α-cristobalite SiO2(101) slab with single (Q3) silanols at a coverage of 4.9 nm⁻², N atom (in C6H19AlN3; bonded to H, 2 C and Al; donating an H bond to O) of reacted Al(NMe2)3 (turned into C6H19AlN3 (with H from the slab, on O)), coverage 0.61 × 10¹⁴ cm⁻² by r2SCAN+rVV10 (remark: other products may be lower) -> N–H bond length 1.02 Å, N–C bond length 1.48 Å, N–Al bond length 1.99 Å, H···acceptor distance of the hydrogen bond donated to O 2.06 Å, height above the topmost non-hydrogen atom of the adsorbate-free surface 2.1 Å
β-Si3N4(0001) (6.0 NH2/nm², 6.0 NH/nm²), surface N atom (bonded to H and Si, and to Hf of the adsorbate; 0.1 Å above the adsorbate-free surface's top heavy atom; one of 2 alike) beside the adsorbed product of the step N-H* + N-Hf(NEtMe)3* → (N)2Hf(NEtMe)2* + HNEtMe (earlier: Hf(NEtMe)4 binds at N-H and loses NEtMe as HNEtMe), coverage 0.67 × 10¹⁴ cm⁻² by r2SCAN+rVV10 (remark: the product may have lower forms) -> N–H bond length 1.01 Å, N–Si bond length 1.70 Å, surface–adsorbate N–Hf bond length 2.10 Å